DFT results

IrSbTe (space group Pca21); BEEF-vdW; atomic volume: 23.1 A^3/atom
ZrIr2Li (space group P4/mmm); vdW-DF2; atomic volume: 16.6 A^3/atom